Computed values

formula & space group & functional & optical absorption per unit volume of a small spherical particle in water between 400 and 700 nm [μm²/μm³] & optical absorption per unit volume of a small spherical particle in water between 700 and 1350 nm [μm²/μm³] \\
\hline
monoclinic InPtBa2 & No. 8 & r2SCAN+rVV10 & 35 & 9.1 \\
hexagonal SnAgTm & No. 186 & DFT-r2SCAN & 12 & 2.7 \\
monoclinic PdGeBi & No. 12 & DFT-r2SCAN & 14 & 4.1 \\
monoclinic Au3Cu4Pd2 & No. 12 & DFT-r2SCAN & 23 & 5.2 \\
Mg3Pd2 & R-3 & DFT-r2SCAN & 27 & 3.2 \\
tetragonal AlAu4Mg5 & No. 123 & DFT-r2SCAN & 7.4 & 1.7 \\
rhombohedral ZrHfCO & No. 160 & DFT-r2SCAN & 38 & 3.0 \\
tetragonal NiLaGe3 & No. 107 & DFT-r2SCAN & 12 & 3.7 \\
tetragonal ZnPd2 & No. 139 & DFT-r2SCAN & 23 & 5.5 \\
orthorhombic Ga3PtSc2YGe2 & No. 38 & DFT-r2SCAN & 11 & 4.2 \\
MgNiRuP2 & I-4m2 & DFT-r2SCAN & 18 & 5.0 \\
tetragonal ZnNiCoV & No. 99 & DFT-r2SCAN & 9.3 & 4.1 \\